Task: estimate the HSE06 (relaxed in HSE06) result for a substitutional nitrogen impurity (N_O) in amorphous InGaZnO4 prepared by melt quenching at 270 K/ps (at an O site originally bonded to Ga at 1.83 Å, Zn at 2.02 Å, In at 2.14 Å, In at 2.21 Å) (remark: a learned potential made the glass; not checked against measurements, and a related check on crystals missed; one site in one model).
Answer: donor ionization energy (1+/0) 1.23 eV, transition level ε(0/1−) measured down from the CBM 1.26 eV, transition level ε(1+/1−) measured from the VBM 1.43 eV, transition level ε(1+/0) measured from the VBM 1.45 eV and acceptor ionization energy (0/1−) 1.42 eV